Simulation summary

According to r2SCAN+rVV10, P63/mmc ZrNi3(10-10) on R-3m Bi2Se3(0001) has a shortest distance across of 2.20 Å and an interface dipole of -0.34 eV. At the r2SCAN level, a Ni3Si contact on Si (100), with interfacial B shows an interface energy of 0.82 J/m². At the r2SCAN+rVV10 level, P4/mbm Mo3B2(110) on Pnma BaCu2Se2(001) shows a shortest distance across of 2.50 Å and an interface dipole of 0.23 eV. At the r2SCAN+rVV10 with HSE06 band edges level, a tetragonal YSi2 (001)/trigonal BaMg2P2 (10-11) Schottky contact (remark: this method failed a lab check: a barrier's change between two metals on one substrate) shows an electron barrier of 0.40 eV and a hole barrier of 1.35 eV. At the HSE06 level, tetragonal CdSiAs2 (110) deposited on tetragonal CdGeAs2 (110) (remark: not checked against measurements) shows a valence offset (film less substrate) of -0.25 eV and a conduction offset (film less substrate) of 0.76 eV. According to r2SCAN+rVV10 with HSE06 band edges, monolayer GaS on Nb(110) (remark: the sheet didn't stay whole; this method failed a lab check: a barrier's change between two contacts, against spectra) has an electron barrier of 1.607 eV and a hole barrier of 1.667 eV. According to r2SCAN+rVV10, bilayer TaCo2Te2 (remark: this method failed a lab check: work of separation) has a work of separation of 0.377 J/m². According to r2SCAN, Ta3Ti on a-Al2O3 (remark: a learned potential made the glass; this method failed a lab check: effective work function on HfO₂) has an effective work function of 3.816 eV. According to r2SCAN, a Tb contact on GaN (10-10) has an interface energy of -2.24 J/m². At the r2SCAN with HSE06 band edges level, a Pd2B contact on BeTe (001) (remark: this method failed its lab check) shows an electron barrier of 1.68 eV and a hole barrier of 0.73 eV. According to r2SCAN+rVV10 with HSE06 band edges, CuAu(101) on TiO2(101) (rutile structure) has an electron barrier of 0.51 eV. At the r2SCAN+rVV10 level, α-SrBr2 (110)/tetragonal BaSe3 (101) shows a work of separation of 0.59 J/m², a shortest distance across of 3.20 Å and an interface dipole of 0.75 eV. At the r2SCAN level, crystalline Mo3Mg on amorphous HfO2 (remark: a learned potential made the glass; this method failed its lab check) shows an effective work function of 3.841 eV. At the r2SCAN+rVV10 level, orthorhombic BaAu2P4 (011)/cubic Si (111) shows a shortest distance across of 2.23 Å. According to r2SCAN with HSE06 band edges, a ScPt3 contact on InGaP2 (001) (remark: this method failed its lab check) has an electron barrier of 0.42 eV and a hole barrier of 1.31 eV. According to r2SCAN+rVV10 with HSE06 band edges, an orthorhombic Ru4Si3 (001)/rhombohedral Cs2O (0001) Schottky contact (remark: this method failed a lab check: a barrier's change between two metals on one substrate) has an electron barrier of 1.67 eV and a hole barrier of 0.60 eV. At the r2SCAN+rVV10 level, monolayer MoSSe (S side down) on Fe(110) shows a unrelaxed work of separation of 1.660 J/m², a spacing of 2.10 Å, a work function of the contact of 5.057 eV and a change of vacuum level on adding the sheet of -0.784 eV. According to r2SCAN, largely disordered La3Zr on a-HfSiO4 (remark: a learned potential made the glass; this method failed its lab check) has an effective work function of 3.655 eV. According to HSE06 + SOC, the In0.8125Al0.1875As0.8125Sb0.1875/GaAs0.0625Sb0.9375 interface grown on InAs(110) has an electron barrier from the first layer into the second of 0.574 eV, a hole barrier from the first layer into the second of -0.504 eV, a theoretical first layer's gap of 0.474 eV and a theoretical second layer's gap of 0.544 eV. According to r2SCAN with HSE06's opening, amorphous SiO2/largely crystalline HfO2 with a mixed oxide layer of 75% Th and 25% Al (remark: a learned potential made the glass) has a theoretical slab gap of 5.119 eV. At the r2SCAN+rVV10 level, Pm-3m LaPb3(111) on Fm-3m Li2S(111) (remark: this method failed a lab check: work of separation) shows a work of separation of 0.53 J/m². At the r2SCAN+rVV10 with HSE06 band edges level, P213 CoSi(110) on P2/c Lu2WO6(001) (remark: this method failed a lab check: a barrier's change between two metals on one substrate) shows an electron barrier of 0.87 eV and a hole barrier of 3.87 eV. At the r2SCAN+rVV10 level, Pnnm PtGe2(110) on P63/mmc MoS2(0001) (remark: this method failed a lab check: work of separation) shows a work of separation of 0.45 J/m². At the r2SCAN+rVV10 level, the molybdenum disilicide-structured MoSi2 (101)–AgMg (110) interface shows a work of separation of 2.23 J/m², a work of adhesion (at most twice the metal's surface energy) of 2.18 J/m², a contact angle of 0 degrees and a spacing of 2.01 Å.